At the r2SCAN+rVV10 shifted to the HSE06 gap level, tellurium trioxide (C2/m, no. 12) shows a direct absorption onset at α = 1 μm⁻¹ of 4.18 eV, a calculated excess of the optical onset over the energy gap of 0.25 eV, a direct absorption onset at α = 10 μm⁻¹ of 5.03 eV, a direct optical absorption coefficient α at λ = 589 nm of 0.00 per μm and an ideal solar cell efficiency η (thickness L = 0.5 μm, direct absorption) of 0.0 %. At the r2SCAN shifted to the HSE06 gap level, Ca1 Cu1 F6 Sr1 (P-31c, no. 163) shows a direct absorption onset at α = 1 μm⁻¹ of 4.51 eV, a calculated excess of the optical onset over the energy gap of 0.05 eV, a direct absorption onset at α = 10 μm⁻¹ of 7.68 eV, a direct optical absorption coefficient α at λ = 589 nm of 0.00 per μm and an ideal solar cell efficiency η (thickness L = 0.5 μm, direct absorption) of 0.0 %. At the r2SCAN shifted to the HSE06 gap level, copper(II) tantalate (Pmmm, no. 47) shows a direct absorption onset at α = 1 μm⁻¹ of 3.65 eV, a calculated excess of the optical onset over the energy gap of 0.42 eV, a direct absorption onset at α = 10 μm⁻¹ of 4.70 eV, a direct optical absorption coefficient α at λ = 589 nm of 0.00 per μm and an ideal solar cell efficiency η (thickness L = 0.5 μm, direct absorption) of 0.8 %. At the r2SCAN shifted to the HSE06 gap level, Cl4 H2 O2 Rb2 Se1 (Cmc2_1, no. 36) shows a direct absorption onset at α = 1 μm⁻¹ of 4.08 eV, a calculated excess of the optical onset over the energy gap of 0.29 eV, a direct absorption onset at α = 10 μm⁻¹ of 4.11 eV, a direct optical absorption coefficient α at λ = 589 nm of 0.00 per μm and an ideal solar cell efficiency η (thickness L = 0.5 μm, direct absorption) of 0.0 %. According to r2SCAN+U shifted to the HSE06 gap, Cu1 Ni2 O8 P2 (P-1, no. 2) has a direct absorption onset at α = 1 μm⁻¹ of 4.03 eV, a calculated excess of the optical onset over the energy gap of 0.13 eV, a direct absorption onset at α = 10 μm⁻¹ of 4.30 eV, a direct optical absorption coefficient α at λ = 589 nm of 0.00 per μm and an ideal solar cell efficiency η (thickness L = 0.5 μm, direct absorption) of 0.0 %. According to r2SCAN+rVV10 shifted to the HSE06 gap, Ce1 La2 S6 Tl3 (C2/m, no. 12) has a direct absorption onset at α = 1 μm⁻¹ of 2.90 eV, a calculated excess of the optical onset over the energy gap of 0.34 eV, a direct absorption onset at α = 10 μm⁻¹ of 5.20 eV, a direct optical absorption coefficient α at λ = 589 nm of 0.00 per μm and an ideal solar cell efficiency η (thickness L = 0.5 μm, direct absorption) of 2.9 %. At the r2SCAN+U shifted to the HSE06 gap level, CaFe3O(PO4)3 (P21/m) shows a direct absorption onset at α = 1 μm⁻¹ of 3.59 eV, a calculated excess of the optical onset over the energy gap of 0.25 eV, a direct absorption onset at α = 10 μm⁻¹ of 3.95 eV, a direct optical absorption coefficient α at λ = 589 nm of 0.00 per μm and an ideal solar cell efficiency η (thickness L = 0.5 μm, direct absorption) of 0.9 %. At the r2SCAN shifted to the HSE06 gap level, O6 Pt1 Sc1 Ta1 (P4_2nm, no. 102) shows a direct absorption onset at α = 1 μm⁻¹ of 3.15 eV, a calculated excess of the optical onset over the energy gap of 0.48 eV, a direct absorption onset at α = 10 μm⁻¹ of 3.93 eV, a direct optical absorption coefficient α at λ = 589 nm of 0.00 per μm and an ideal solar cell efficiency η (thickness L = 0.5 μm, direct absorption) of 2.7 %. At the r2SCAN shifted to the HSE06 gap level, clinohedrite (CaZnSiO4·H2O) shows a direct absorption onset at α = 1 μm⁻¹ of 6.14 eV, a calculated excess of the optical onset over the energy gap of 0.53 eV, a direct absorption onset at α = 10 μm⁻¹ of 6.64 eV, a direct optical absorption coefficient α at λ = 589 nm of 0.00 per μm and an ideal solar cell efficiency η (thickness L = 0.5 μm, direct absorption) of 0.0 %. At the r2SCAN+rVV10 shifted to the HSE06 gap level, Br8 Hg1 K3 Tl3 (R-3m, no. 166) shows a direct absorption onset at α = 1 μm⁻¹ of 3.36 eV, a calculated excess of the optical onset over the energy gap of 0.36 eV, a direct absorption onset at α = 10 μm⁻¹ of 4.41 eV, a direct optical absorption coefficient α at λ = 589 nm of 0.00 per μm and an ideal solar cell efficiency η (thickness L = 0.5 μm, direct absorption) of 1.5 %. According to r2SCAN+U shifted to the HSE06 gap, Ba1 La1 Mn1 Nb1 O6 (P1, no. 1) has a direct absorption onset at α = 1 μm⁻¹ of 3.55 eV, a calculated excess of the optical onset over the energy gap of 0.07 eV, a direct absorption onset at α = 10 μm⁻¹ of 3.78 eV, a direct optical absorption coefficient α at λ = 589 nm of 0.00 per μm and an ideal solar cell efficiency η (thickness L = 0.5 μm, direct absorption) of 1.0 %. At the r2SCAN shifted to the HSE06 gap level, F7 Sb1 Zn1 (Imma, no. 74) shows a direct absorption onset at α = 1 μm⁻¹ of 6.76 eV, a calculated excess of the optical onset over the energy gap of 1.04 eV, a direct absorption onset at α = 10 μm⁻¹ of 7.47 eV, a direct optical absorption coefficient α at λ = 589 nm of 0.00 per μm and an ideal solar cell efficiency η (thickness L = 0.5 μm, direct absorption) of 0.0 %. At the r2SCAN+rVV10 shifted to the HSE06 gap level, Bi3PoCl7 (P3m1) shows a direct absorption onset at α = 1 μm⁻¹ of 3.26 eV, a calculated excess of the optical onset over the energy gap of 0.37 eV, a direct absorption onset at α = 10 μm⁻¹ of 3.35 eV, a direct optical absorption coefficient α at λ = 589 nm of 0.00 per μm and an ideal solar cell efficiency η (thickness L = 0.5 μm, direct absorption) of 2.2 %. At the r2SCAN+rVV10 shifted to the HSE06 gap level, C10H16N2O3S4 (C2/c, no. 15) shows a direct absorption onset at α = 1 μm⁻¹ of 3.79 eV, a calculated excess of the optical onset over the energy gap of 0.00 eV, a direct absorption onset at α = 10 μm⁻¹ of 3.81 eV, a direct optical absorption coefficient α at λ = 589 nm of 0.00 per μm and an ideal solar cell efficiency η (thickness L = 0.5 μm, direct absorption) of 0.3 %. According to r2SCAN+rVV10 shifted to the HSE06 gap, Ca1 Cd2 Rb2 S4 (C2/m, no. 12) has a direct absorption onset at α = 1 μm⁻¹ of 3.02 eV, a calculated excess of the optical onset over the energy gap of 0.19 eV, a direct absorption onset at α = 10 μm⁻¹ of 4.20 eV, a direct optical absorption coefficient α at λ = 589 nm of 0.00 per μm and an ideal solar cell efficiency η (thickness L = 0.5 μm, direct absorption) of 4.8 %. At the r2SCAN+rVV10 shifted to the HSE06 gap level, C14H12N4O3S (P2_1, no. 4) shows a direct absorption onset at α = 1 μm⁻¹ of 2.97 eV, a calculated excess of the optical onset over the energy gap of 0.03 eV, a direct absorption onset at α = 10 μm⁻¹ of 4.10 eV, a direct optical absorption coefficient α at λ = 589 nm of 0.00 per μm and an ideal solar cell efficiency η (thickness L = 0.5 μm, direct absorption) of 4.1 %.